DFT results

1. MoF3⁻ + H dissociation channel of electron attachment to an isolated MoHF3 molecule: CCSD(T)//ωB97X-D3(BJ) (remark: not checked against measurements; a ground state's spin is unsure) 0 K thermochemical threshold energy 1.16 eV
2. cristobalite-like GeSe2 in I-42d, In-on-Ge substitution: r2SCAN+rVV10 nearest-neighbour In–Se distance, charge state 0 2.56 angstrom, displacement of In from the lattice site in charge state 0 0.06 angstrom
3. initially bare Al(111), after adsorbing 10.9 H per nm², 0.83 nm² cell: r2SCAN+rVV10 (remark: a rebuilt layer, which a real surface needn't reach) mean Bader charge of added H bonded to 2 Al -0.88 e, mean H-Al bond length for added hydrogen bonded to 2 Al 1.780 angstrom
4. Al3Lu in Pm-3m, V_Al–V_Lu complex: RPBE (remark: the same calculation in r2SCAN missed its lab check on diffusion in compounds) effective defect formation energy in the stoichiometric compound at 300 °C 2.22 eV
5. silicon (100)-(2×1) with a single chlorine on each dimer atom, etch step (*Ge)2(*GeCl)SiCl + Cl(g) → (*Ge)2SiCl2 + *GeCl• (Cl• breaking the Si-Ge dimer bond, from the Si side; Ge in place of three of the site's Si neighbours), periodic surface cell, 1.18 nm² in area: rev-vdW-DF2//r2SCAN+rVV10 (remark: not checked against measurements; other bonds change too; without the halogen atom's spin-orbit coupling) ΔE_rxn (separated reactants → product) -1.70 eV
6. solid Mo(C5H8N2)2(C5H7N2)2(NtBu)2 (C5H8N2 has SMILES Cc1cc(C)[nH]n1, C5H7N2 has SMILES Cc1cc(C)[n-]n1), molecular crystal, space group Pc, 2 formula units per primitive cell: rev-vdW-DF2 d_avg(Mo–N) 2.097 angstrom, minimum intermolecular C–H distance 2.68 angstrom, smallest intermolecular C–C separation 3.46 angstrom, smallest intermolecular H–H separation 2.34 angstrom
7. amorphous Si3N4 with NH2 and NH surface densities of 4.3 and 4.3 nm⁻², etch step (*N)2SiF2 + HCl(g) → (*N)SiClF2 + *NH (HCl breaking the Si-N back bond; once the site has reacted with 1 HF; the site also has a dative bond to *NH), at the Si that starts bonded to F at 1.64, F at 1.68, N at 1.86, N at 1.96 and N at 1.97 Å, whose 1.86 Å bond breaks, 1.16 nm² cell: r2SCAN+rVV10 (remark: one patch of a glass that a learned potential made; one site of one small amorphous model; the saddle covers only a later part of the step; the surface is metastable, as it has a lower form) Δμ_z per cell (TS − initial surface, z pointing out of the surface) 0.21 e Å, Hirshfeld atomic charge q(N) of the reacting atom at the TS -0.30 e, Hirshfeld atomic charge q(Si) of the reacting atom at the TS 0.53 e, Hirshfeld atomic charge q(Cl) of the reacting atom at the TS -0.05 e, Hirshfeld atomic charge q(H) of the reacting atom at the TS 0.07 e
8. bare (0001)-oriented ruthenium surface, C atom (in C11H13Hf; bonded to H, 2 C and Hf; one of 8 alike) of reacted HfCp2Me2 (split into C11H13Hf (on Ru) and CH3 (on Ru)), θ = 0.99 nm⁻²: PBEsol ΔSCF on r2SCAN+rVV10 geometries (remark: its lab check passed, but had no case like this; other products may be lower; a charge-transfer final state, so the main line may lie higher) C 1s binding energy (referenced to the Fermi level, calibrated to one measured line) 284.94 eV